At the transition-state theory on ωB97M-V//r2SCAN+rVV10 level, the reaction HfCl4 → HfCl3* + Cl* at a full inhibitor layer of butylphosphonic acid (bound by BuPO3H2 + OH* → PC4H10O3* + H2O; 3.3 per nm²) on amorphous HfO2 film surface with an areal OH density of 6.7/nm² (1.19 nm² cell, gas at 10 Pa) (remark: not checked against measurements; a lower path may exist; from a constrained structure, not a true saddle; one patch of a glass that a learned potential made; the product can fall back, so it assumes a further step that takes 1 s; the top may be a constrained point on the way into the layer; with estimated vibrations) shows a log10 of the net rate per site in s⁻¹, ignoring competing reactions (150 °C) of -2.1, a log10 of the net rate per site in s⁻¹, ignoring competing reactions (250 °C) of -1.1 and a log10 of the net rate per site in s⁻¹, ignoring competing reactions (350 °C) of -2.1.